At the r2SCAN meta-GGA level, the nitrogen–aluminum complex (N_i–Al_Ga) in wurtzite GaN (charge +3, C3v symmetry, local vibrational mode: the 6th highest of 6, shared by the defect's Al and N, 2-fold degenerate, in a phonon gap) (remark: its lab check passed, but had no case like this) shows a harmonic vibrational wavenumber of 410 cm^-1 and a localised-mode wavenumber in the harmonic approximation for ¹⁵N rather than ¹⁴N on the defect's N site of 408 cm^-1.

According to rev-vdW-DF2, the band of the torsion of OH bonded to Si (one mode per cell) at the reacting site before the step O-MoCl4* + SiH4 → O-MoHCl3* + SiH3Cl (earlier: MoCl5 binds at O-H and loses Cl as HCl) on SiO2(101) (α-cristobalite, 4.9 single silanols/nm²) (1.6 nm² supercell) (remark: such values missed their lab check in r2SCAN+rVV10) has an ω_harm of 486 cm^-1.